Compound; System; Theory; Remark; Log10 of the uptake rate on Si3N4 over that on SiO2 (150 °C); Log10 of the uptake rate on Si3N4 over that on SiO2 (250 °C); Log10 of the uptake rate on Si3N4 over that on SiO2 (350 °C)
surface pair a-Si3N4 (NH2 at 4.3 nm⁻², NH at 4.3 nm⁻²) versus a-SiO2 (OH at 4.1 nm⁻²); initial uptake of tetrakis(dimethylamido)molybdenum with no inhibitor, precursor pressure of 10 Pa; transition-state theory on HSE06-D3(BJ)//r²SCAN+rVV10 (no better than guessing on published processes); "r2SCAN+rVV10 missed its lab check on sticking probabilities; first steps on ideal surfaces, not a film's selectivity; one patch of a glass that a learned potential made; the reference surface relaxed to a lower form; the slab has a lower form; this approach missed its lab check on selectivity; uptake on SiO2 may be too high"; -4.6; -5.0; -5.3